Calculated properties

Crystal	Symmetry	Method	Remark	Bulk modulus [GPa]
ordered KMgP0.5Sb0.5	P4mm	GGA-PBEsol	-	27
CsKLuInCl6	R3	GGA-PBEsol	-	17
MoPAs	C2/m	PET-MAD-S 1.6 (machine-learned potential)	-	134
ordered Mg0.25Hg0.5Zn0.25S	R3m	PET-OMAD-S (machine-learned potential)	-	61
Li3TaS4	P-43m	PET-OMat-S (machine-learned potential)	-	11
intermetallic FeMo3Al2	P3m1	EAM (force field)	not the ground state	121
titanium ruthenium platinum silicide (Ti4RuPtSi4)	C2/m	HSE	-	187
MoSn2	I4/mcm	HSE	-	135
ZnSnSSe	R-3m	GGA-PBEsol	-	71
intermetallic ScAg5	P4/mmm	MACE-MPA-0 (machine-learned potential)	-	78
Ba4P2FBr	P2/m	GGA-PBEsol	-	29
intermetallic HfIrPtNi	Pmmm	MACE-MPA-0 (machine-learned potential)	-	236